Crystal & Space group & Method & Atomic volume [Å^3/atom] \\
\hline
InGaSe3 & Cc & r2SCAN+rVV10 & 26.8 \\
SrC6F & P63/mmc & r²SCAN & 10.8 \\